Task: estimate the PBE+U result for KCr2TiF11 (space group C2/m).
Answer: maximum atom-resolved spin moment 2.910 μ_B

Q: What does PET-OMAD-S (machine-learned potential) give for In3Ga4Sb2As5 (space group R3m, No. 160)?
A: The average volume per atom is 26.8 Å³/atom.